{"formula": "Ba3Zn8", "sg": "Immm", "xc": "r²SCAN", "formation enthalpy [eV atom⁻¹]": -0.2}
{"formula": "TaMnRh2", "sg": "I4/mmm", "xc": "r²SCAN", "formation enthalpy [eV atom⁻¹]": -0.6}
{"formula": "monoclinic NbO(PO4)", "sg": "P21/c", "xc": "r²SCAN", "formation enthalpy [eV atom⁻¹]": -2.7}
{"formula": "Li5ThP3", "sg": "Cmcm", "xc": "r²SCAN", "formation enthalpy [eV atom⁻¹]": -1.0}
{"formula": "Cs2Pd3ScF12", "sg": "R-3m", "xc": "r²SCAN", "formation enthalpy [eV atom⁻¹]": -2.5}
{"formula": "Nb4FeSi3", "sg": "I4/mcm", "xc": "r²SCAN", "formation enthalpy [eV atom⁻¹]": -0.6}
{"formula": "PdGeTe", "sg": "P213", "xc": "r²SCAN", "formation enthalpy [eV atom⁻¹]": -0.3}
{"formula": "VRuIr2", "sg": "P4/mmm", "xc": "r²SCAN", "formation enthalpy [eV atom⁻¹]": -0.4}
{"formula": "Ce6C2NCl3", "sg": "C2/m", "xc": "r²SCAN", "formation enthalpy [eV atom⁻¹]": -1.4}
{"formula": "YSc3S4", "sg": "Cmmm", "xc": "r²SCAN", "formation enthalpy [eV atom⁻¹]": -2.1}
{"formula": "PbAc2MgO6", "sg": "P21/c", "xc": "r²SCAN", "formation enthalpy [eV atom⁻¹]": -2.8}
{"formula": "BaLaCuS3", "sg": "Pnma", "xc": "r2SCAN+rVV10", "formation enthalpy [eV atom⁻¹]": -1.9}